Calculated properties

With DFT (PBEsol), we obtain for Ba1 Cu1 (#166) (remark: doubtful) an average Fermi velocity of 3.627 10⁵ m/s, a ħω_p (directional average) of 2.929 eV and a free-carrier plasma energy in the ab plane of 3.100 eV.
With DFT (r2SCAN), we obtain for In1 S2 Sc1 (#194) a lowest Γ-point phonon frequency excluding acoustic modes (imaginary reported as negative) of 30.63 cm-1.